Calculated properties

Crystal  Space group  Method  Remark  Highest zone-center phonon [cm⁻¹]
rhombohedral TiW$_2$NbCo$_8$  No. 160  MACE-MPA-0 (machine-learned potential)  without LO-TO splitting  354